Simulation summary

Q: What does rSCAN give for CdTe2 (Pa-3)?
A: The volume per atom is 31.5 A^3/atom.

Q: What does PET-OMAD-S (machine-learned potential) give for Cd₂SSe (P3m1)?
A: The softest optical mode frequency at q = 0 (negative if unstable) is 36.45 1/cm.